Formula  System  Functional  Remark  Activation free energy at 25 °C (largest rise from the reactants or any earlier minimum) [kJ mol⁻¹]  log10 k (Eyring, per bond, k in s⁻¹, 25 °C, 1 M etchant)
F⁻-induced Si–C bond rupture in Si(OH)3-CH2SiH3 (a molecular model of SiC or SiCO) in aqueous media  6 extra explicit H2O, [etchant] = 1 M, associative pathway  r2SCAN-D4/SMD//B3LYP-D4  this method missed its lab check  132.7  -10.5